Formula, Case, Functional, Remark, Initial-state Ga 1s binding-energy shift (relative to its element's mean in the defect-free film) [eV], Initial-state Ga 1s binding-energy shift (relative to the same atom without the defect) [eV]
amorphous In-Ga-O with In:Ga = 1:5, "Ga atom (bonded to 4 O; 3.02 Å from the defect) at interstitial H (charge +1; as a hydroxyl; nearest metals In at 2.4 Å, Ga at 2.5 Å, In at 2.6 Å, Ga at 3.0 Å and Ga at 3.4 Å)", r²SCAN, "not checked against measurements; a learned potential made the glass; without the cell's charged background, about 0.2 eV higher per unit of positive charge; with the core hole its sign may differ", 0.20, 0.01
"amorphous multicomponent oxide with In, Ga and Zn cations in a mole ratio of 4:2:3", "Ga atom (bonded to 4 O; 2.71 Å from the defect) at an O vacancy holding one H (charge -1; as H on metal; the missing O was bonded to 1 In, 1 Ga and 2 Zn; nearest metals Zn at 1.6 Å, In at 2.0 Å, In at 2.2 Å, Zn at 2.3 Å and Ga at 3.0 Å)", r²SCAN, "not checked against measurements; a learned potential made the glass; it may ionize in a larger cell; metals trap two of the electrons, and in HSE06 such forms are almost never as stable as charge +1; without the cell's charged background, about 0.2 eV higher per unit of positive charge; with the core hole its sign may differ", 0.12, -0.14
"amorphous multicomponent oxide with In, Ga and Zn cations in a mole ratio of 3:1:2", "Ga atom (bonded to 5 O; 2.41 Å from the defect) at interstitial H (charge +1; as a hydroxyl; nearest metals Zn at 2.3 Å, Ga at 2.4 Å, Zn at 2.7 Å, In at 2.8 Å and Ga at 2.9 Å)", r²SCAN, "not checked against measurements; a learned potential made the glass; without the cell's charged background, about 0.2 eV higher per unit of positive charge; with the core hole its sign may differ", -0.12, 0.24
"amorphous multicomponent oxide with In, Ga and Zn cations in a mole ratio of 3:2:1", "Ga atom (bonded to 4 O; 3.75 Å from the defect) at an O vacancy (charge +2; the missing O was bonded to 2 In, 1 Ga and 1 Zn; nearest metals Zn at 2.5 Å, In at 2.8 Å, Ga at 2.8 Å, In at 3.3 Å and In at 3.5 Å)", r²SCAN, "not checked against measurements; a learned potential made the glass; includes a lasting rearrangement of the glass; without the cell's charged background, about 0.2 eV higher per unit of positive charge; with the core hole its sign may differ", 0.04, 0.15
a-InGaZnO4 (cooling rate 270 K/ps), "Ga atom (bonded to 4 O; 3.50 Å from the defect) at an O vacancy holding two H (charge +2; as one H on metal and a hydroxyl; the missing O was bonded to 2 In and 1 Ga; nearest metals Ga at 1.8 Å, In at 2.4 Å, Zn at 2.9 Å, In at 3.0 Å and In at 3.7 Å)", r²SCAN, "not checked against measurements; a learned potential made the glass; without the cell's charged background, about 0.2 eV higher per unit of positive charge; with the core hole its sign may differ", 0.15, 0.15
Ga2O3 with an amorphous structure, "Ga atom (bonded to 5 O; 3.71 Å from the defect) at interstitial H (charge -1; as a hydroxyl; nearest metals Ga at 2.6 Å, Ga at 2.6 Å, Ga at 2.8 Å, Ga at 2.8 Å and Ga at 2.9 Å)", r²SCAN, "not checked against measurements; a learned potential made the glass; metals trap two of the electrons, and in HSE06 such forms are almost never as stable as charge +1; without the cell's charged background, about 0.2 eV higher per unit of positive charge; with the core hole its sign may differ", -0.07, -0.19
"amorphous multicomponent oxide with In, Ga and Zn cations in a mole ratio of 1:3:2", "Ga atom (bonded to 4 O; 2.67 Å from the defect) at an O vacancy holding two H (charge 0; as two H on metals; the missing O was bonded to 2 Ga and 1 Zn; nearest metals Ga at 1.9 Å, Ga at 2.0 Å, Zn at 2.2 Å, Ga at 3.1 Å and Ga at 3.2 Å)", r²SCAN, not checked against measurements; a learned potential made the glass; with the core hole its sign may differ, -0.14, -0.08
amorphous In-Ga-Zn oxide (In:Ga:Zn = 1:1:2), "Ga atom (bonded to 4 O; 2.84 Å from the defect) at interstitial H (charge -1; as a hydroxyl; nearest metals Zn at 2.3 Å, Zn at 2.4 Å, In at 2.5 Å, Ga at 2.6 Å and Ga at 2.8 Å)", r²SCAN, "not checked against measurements; a learned potential made the glass; it may ionize in a larger cell; metals trap two of the electrons, and in HSE06 such forms are almost never as stable as charge +1; without the cell's charged background, about 0.2 eV higher per unit of positive charge; with the core hole its sign may differ", -0.18, -0.30
amorphous In-Ga-O with In:Ga = 3:1, "Ga atom (bonded to 4 O; 3.42 Å from the defect) at interstitial H (charge -1; as H on metal; nearest metals In at 1.8 Å, In at 1.9 Å, Ga at 3.1 Å, In at 3.2 Å and In at 3.4 Å)", r²SCAN, "not checked against measurements; a learned potential made the glass; usually not the lowest form at this charge; includes a lasting rearrangement of the glass; without the cell's charged background, about 0.2 eV higher per unit of positive charge; with the core hole its sign may differ", -0.20, 0.05
amorphous In-Ga-O with In:Ga = 1:1, "Ga atom (bonded to 5 O; 2.51 Å from the defect) at interstitial H (charge -1; as a hydroxyl; nearest metals Ga at 2.5 Å, In at 2.6 Å, In at 2.8 Å, In at 2.9 Å and In at 3.0 Å)", r²SCAN, "not checked against measurements; a learned potential made the glass; metals trap two of the electrons, and in HSE06 such forms are almost never as stable as charge +1; includes a lasting rearrangement of the glass; without the cell's charged background, about 0.2 eV higher per unit of positive charge; with the core hole its sign may differ", -0.30, 0.10
"amorphous multicomponent oxide with In, Ga and Zn cations in a mole ratio of 3:1:1", "Ga atom (bonded to 4 O; 3.86 Å from the defect) at an O vacancy holding one H (charge -1; as H on metal; the missing O was bonded to 3 In and 1 Ga; nearest metals Ga at 1.4 Å, In at 2.0 Å, In at 2.5 Å, In at 3.6 Å and Ga at 3.9 Å)", r²SCAN, "not checked against measurements; a learned potential made the glass; metals trap two of the electrons, and in HSE06 such forms are almost never as stable as charge +1; without the cell's charged background, about 0.2 eV higher per unit of positive charge; with the core hole its sign may differ", -0.28, -0.13
"amorphous multicomponent oxide with In, Ga and Zn cations in a mole ratio of 1:4:1", "Ga atom (bonded to 4 O; 2.81 Å from the defect) at an O vacancy holding two H (charge +2; as one H on metal and a hydroxyl; the missing O was bonded to 3 Ga; nearest metals Ga at 1.8 Å, Ga at 2.4 Å, Ga at 2.8 Å, Ga at 2.9 Å and Ga at 3.1 Å)", r²SCAN, "not checked against measurements; a learned potential made the glass; without the cell's charged background, about 0.2 eV higher per unit of positive charge; with the core hole its sign may differ", 0.51, 0.36
"amorphous multicomponent oxide with In, Ga and Zn cations in a mole ratio of 1:2:1", "Ga atom (bonded to 4 O; 3.85 Å from the defect) at an O vacancy (charge 0; the missing O was bonded to 1 In, 2 Ga and 1 Zn; nearest metals Ga at 1.6 Å, In at 1.7 Å, Ga at 2.1 Å, Zn at 2.5 Å and Zn at 3.6 Å)", r²SCAN, not checked against measurements; a learned potential made the glass; with the core hole its sign may differ, -0.05, 0.11
amorphous Ga-Zn oxide (Ga:Zn = 5:1), "Ga atom (bonded to 4 O; to 5 O without the defect; 2.61 Å from the defect) at interstitial H (charge -1; as a hydroxyl; nearest metals Ga at 2.5 Å, Ga at 2.6 Å, Ga at 2.6 Å, Ga at 2.7 Å and Ga at 2.8 Å)", r²SCAN, "not checked against measurements; a learned potential made the glass; metals trap two of the electrons, and in HSE06 such forms are almost never as stable as charge +1; without the cell's charged background, about 0.2 eV higher per unit of positive charge; with the core hole its sign may differ", 0.45, 0.16
amorphous Ga-Zn-O with Ga:Zn = 1:2, "Ga atom (bonded to 4 O; 3.85 Å from the defect) at an O vacancy (charge 0; the missing O was bonded to 1 Ga and 2 Zn; nearest metals Ga at 1.5 Å, Zn at 1.6 Å, Zn at 2.0 Å, Ga at 3.1 Å and Zn at 3.6 Å)", r²SCAN, not checked against measurements; a learned potential made the glass; with the core hole its sign may differ, -0.01, 0.07
"amorphous multicomponent oxide with In, Ga and Zn cations in a mole ratio of 4:1:1", "Ga atom (neighbours O at 1.87, 1.90 and 2.00 Å; H at 1.58 Å; nearest metal In at 3.05 Å; 1.58 Å from the defect) at an O vacancy holding one H (charge +1; as H on metal; the missing O was bonded to 1 In and 2 Ga; nearest metals Ga at 1.8 Å, In at 2.3 Å, Ga at 2.7 Å, In at 3.6 Å and In at 3.6 Å)", r²SCAN, "not checked against measurements; a learned potential made the glass; without the cell's charged background, about 0.2 eV higher per unit of positive charge; with the core hole its sign may differ", 0.16, 0.04
amorphous Ga-Zn-O with Ga:Zn = 1:1, "Ga atom (with a share of the trapped electrons; neighbours O at 1.85, 1.87 and 1.93 Å; nearest metal Ga at 2.38 Å; 4.27 Å from the defect) at interstitial H (charge -1; as a hydroxyl; nearest metals Ga at 2.2 Å, Ga at 2.4 Å, Zn at 2.4 Å, Zn at 2.6 Å and Zn at 2.7 Å)", r²SCAN, "not checked against measurements; a learned potential made the glass; metals trap two of the electrons, and in HSE06 such forms are almost never as stable as charge +1; includes a lasting rearrangement of the glass; without the cell's charged background, about 0.2 eV higher per unit of positive charge; with the core hole its sign may differ", 0.05, 0.31
amorphous In-Ga-O with In:Ga = 1:2, "Ga atom (bonded to 4 O; 3.92 Å from the defect) at interstitial H (charge -1; as H on metal; nearest metals In at 1.8 Å, In at 2.0 Å, Ga at 2.8 Å, In at 3.0 Å and In at 3.6 Å)", r²SCAN, "not checked against measurements; a learned potential made the glass; usually not the lowest form at this charge; includes a lasting rearrangement of the glass; without the cell's charged background, about 0.2 eV higher per unit of positive charge; with the core hole its sign may differ", 0.13, -0.03